Calculated properties

* Sr2Ca3IrPd (P-1): DFT-LDA density of states within about 0.4 eV of the Fermi level 0.466 states/eV per atom
* ordered Zr₀.₅Ti₁.₅Ge (Fmm2): rMS-RPBEl density of states within about 0.4 eV of the Fermi level 0.663 states/eV per atom
* Ba2SrCa (F-43m), neutral Ba-on-Ca antisite, 32-atom cell: HSE06 hybrid DFT density of states within about 0.4 eV of the Fermi level 1.206 states/eV per atom
* WVS₄ (P3̄m1), substitutional scandium impurity at the vanadium site (Sc_V), 1 in every 6 substituted: r²SCAN+D3(BJ) density of states within about 0.4 eV of the Fermi level 0.174 states/eV per atom, spin polarisation near the Fermi level 13.18 %, net spin moment of the cell 4.142 μB, largest spin moment on one atom 0.982 μB
* La3GaO (R-3m), N substituting for O, 1 in 7: DFT-LDA density of states within about 0.4 eV of the Fermi level 0.582 states/eV per atom
* Ta12Ir3Rh (Fm-3): r2SCAN meta-GGA density of states within about 0.4 eV of the Fermi level 0.509 states/eV per atom, energy of mixing from Ta3Ir and Ta3Rh in the Pm-3n structure 0.267 meV/atom
* TaNb₂N₃ (P3̄m1), substitutional phosphorus impurity at the nitrogen site (PN) (site 4 of 4), 1 in every 24 substituted: DFT (PBEsol) density of states within about 0.4 eV of the Fermi level 0.225 states/eV per atom
* Y₃AsTe₂ (P3̄m1), substitutional zirconium impurity at the yttrium site (ZrY) (next to 3 As and 3 Te), 1 in every 12 substituted: r2SCAN meta-GGA density of states within about 0.4 eV of the Fermi level 0.506 states/eV per atom
* Y₆SbP₂Se₃ (P1̄), substitutional chlorine impurity at the phosphorus site (ClP), 1 in every 6 substituted: vdW-DF-C09 density of states within about 0.4 eV of the Fermi level 0.365 states/eV per atom
* SrPt₃ (R3̄m), neutral missing strontium atom (VSr) (20-fold site), 36-atom supercell: optB88-vdW density of states within about 0.4 eV of the Fermi level 0.622 states/eV per atom
* Ta₂Nb₉ (C2/m): HSE06 hybrid DFT density of states within about 0.4 eV of the Fermi level 1.187 states/eV per atom
* Y₆NiSi₂ (P6̄2m): DFT (PBEsol) density of states within about 0.4 eV of the Fermi level 1.236 states/eV per atom, shear modulus (Hill average) 28.17 GPa, Young's modulus (Hill average) 74.21 GPa, elastic constant C11 99.09 GPa, elastic constant C12 58.82 GPa, elastic constant C13 51.10 GPa
* Ta₄W₈PS₁₉Se₄ (P1): r²SCAN+D3(BJ) density of states within about 0.4 eV of the Fermi level 0.383 states/eV per atom
* Nb4MoCN4 (P3m1), V substituting for Nb (site 2 of 4), 1 in 16: r²SCAN+SOC density of states within about 0.4 eV of the Fermi level 0.170 states/eV per atom
* NiCu₅Al₄ (P3m1), substitutional indium impurity at the aluminum site (InAl) (site 2 of 4), x_In = 8.33%: mTASK density of states within about 0.4 eV of the Fermi level 0.418 states/eV per atom, spin polarisation near the Fermi level -30.50 %, largest spin moment on one atom 0.697 μB
* δ-FeAl₃Si₂ (Pbcn), substitutional zinc impurity at the aluminum site (ZnAl) (10-fold site), 1 in every 12 substituted: r2SCAN meta-GGA density of states within about 0.4 eV of the Fermi level 0.254 states/eV per atom
* HfZrCN (P4mm), Sn substituting for Zr (next to 2 C and 4 N), 1 in 12: HSE12s density of states within about 0.4 eV of the Fermi level 0.192 states/eV per atom
* Fe₃Ge (Fm3̄m), substitutional chromium impurity at the iron site (CrFe) (next to 8 Fe), 1 in every 24 substituted: r2SCAN meta-GGA density of states within about 0.4 eV of the Fermi level 0.737 states/eV per atom, largest spin moment on one atom 2.735 μB
* TiTa₂Sb (P4₂/mmc), substitutional hafnium impurity at the titanium site (HfTi), 1 in every 8 substituted: MS-PBEl density of states within about 0.4 eV of the Fermi level 0.968 states/eV per atom
* Ca₂ScAg₃ (P4/mmm), substitutional indium impurity at the silver site (InAg) (14-fold site), 1 in every 12 substituted: r2SCAN meta-GGA density of states within about 0.4 eV of the Fermi level 0.691 states/eV per atom
* WMo₂SnS₈ (P3m1), neutral sulfur-on-molybdenum antisite (SMo) (site 1 of 2), 36-atom supercell: HSE06 hybrid DFT density of states within about 0.4 eV of the Fermi level 0.061 states/eV per atom
* ThCo2P2 (P4/nmm), Sb substituting for P (4-fold site), 1 in 12: vdW-DF2 density of states within about 0.4 eV of the Fermi level 0.525 states/eV per atom, spin polarisation near the Fermi level 1.44 %, net spin moment of the cell 3.85 μB, largest spin moment on one atom 0.786 μB
* HfGa2-type TiAl₂: TPSS density of states within about 0.4 eV of the Fermi level 0.457 states/eV per atom
* cubic perovskite BaNbO3 (Pm-3m), Li substituting for Nb, 1 in 8: r2SCAN meta-GGA (remark: doubtful) density of states within about 0.4 eV of the Fermi level 0.205 states/eV per atom
* Hf₂Zr₅NbN₈ (P2/m): r²SCAN+SOC density of states within about 0.4 eV of the Fermi level 0.311 states/eV per atom
* MgLa₂Cu₄Si₃ (C222), substitutional aluminum impurity at the silicon site (AlSi) (5-fold site), 1 in every 9 substituted: r2SCAN meta-GGA density of states within about 0.4 eV of the Fermi level 0.456 states/eV per atom
* Na2RuF6 (P-31m), Rb substituting for Na, 1 in 6: r2SCAN meta-GGA density of states within about 0.4 eV of the Fermi level 0.159 states/eV per atom, spin polarisation near the Fermi level -99.91 %, net spin moment of the cell 6 μB, largest spin moment on one atom 1.332 μB
* Bi₄As₃ (R3̄m): DFT (PBEsol) density of states within about 0.4 eV of the Fermi level 0.499 states/eV per atom
* CaLaGeSn (C2): DFT (PBEsol) density of states within about 0.4 eV of the Fermi level 0.604 states/eV per atom
* Ti2CSb (R-3m), B substituting for C, 1 in 7: LDA+SOC density of states within about 0.4 eV of the Fermi level 0.816 states/eV per atom
* CoNi7 (P-6m2): DFT (PBEsol) density of states within about 0.4 eV of the Fermi level 1.494 states/eV per atom, spin polarisation near the Fermi level -71.41 %, largest spin moment on one atom 1.794 μB
* Y₂CoInGa (Cm): r2SCAN meta-GGA density of states within about 0.4 eV of the Fermi level 0.670 states/eV per atom